Simulation summary

Al1 Ga3 N3 P1 in R3m, rhombohedral by PBEsol+SOC (remark: doubtful: the gap is so narrow that the bands may be inverted) → mh* (harmonic average over directions) 0.391 m_0
RbCdCl3 in P63/mmc by HSE06 (remark: doubtful) → mh* (harmonic average over directions) 1.178 m_0